First-principles data

According to CHGNet 0.3.0 (machine-learned potential), 4H-germanium ((0001) plane strained biaxially by +4.5%, remaining dimensions unchanged) has a strain energy per atom of 27.32 meV atom⁻¹ and an average in-plane stress (σ$_{xx}$ + σ$_{yy}$)/2 (tensile > 0) of 3.889 GPa.
According to GGA-PBE, IrPtSi$_{2}$ (No. 11) (-3.6% (001) biaxial strain) has a longest Si–X distance (X = first-shell neighbor) of 2.653 Å and a strain perpendicular to the (001) plane of 3.274 %.
At the GGA-PBEsol level, CdMn$_{2}$GeO$_{6}$ (No. 164) (with the lattice vectors of CdMn$_{2}$SiO$_{6}$) shows a maximum site-projected spin moment of 2.840 μB.
According to PET-OMat-S (machine-learned potential), HfZrTiN$_{3}$ (No. 156) has an E$_{form}$ of -1.78 eV per atom.
According to HSE06@PBE, AlTaO4 (C2/m) (-0.75% uniaxial strain along [010]) has a calculated energy gap of 6.07 eV.
At the AM05 level, indium monoantimonide (No. 71) shows a density of states N(E) averaged over approximately E$_{F}$ ± 0.2 eV of 0.396 states/eV per atom and a ⟨v$_{F}$⟩ of 12.30 10⁵ m/s.
At the SevenNet-l3i5 (machine-learned potential) level, Ca$_{6}$MgTl (No. 166) shows an E$_{form}$ of -0.09 eV per atom.
At the WC level, europium monotelluride (No. 225) (uniaxial strain ε = +2% along [111]) shows a maximum site-projected spin moment of 7.032 μB. In experiments on unstrained EuTe (NaCl type, Fm-3m), the ordered moment is 6.94 μB (for Eu, extrapolated to 0 K).
According to GGA-PBEsol, BeCo$_{2}$Ge (No. 225) has an E$_{form}$ of -0.38 eV per atom.
At the LAK level, Pb$_{2}$TiNbO$_{6}$ (No. 123) shows a density of states N(E) averaged over approximately E$_{F}$ ± 0.2 eV of 0.225 states/eV per atom and a spin polarisation of the electronic states near the Fermi level of 38.81 %.
According to r²SCAN, a sheet of SnPtS2Se2 (+0.5% uniaxial strain in its plane, at right angles to a shortest lattice vector) has an electron effective mass m* of 0.47 m_0.
At the GGA-PBE level, Zn$_{2}$Sc$_{2}$O$_{5}$ (No. 194) ((11$\bar{2}$0) plane strained biaxially by -2.25%, remaining dimensions unchanged) shows an average in-plane stress (σ$_{xx}$ + σ$_{yy}$)/2 (tensile > 0) of -7.732 GPa.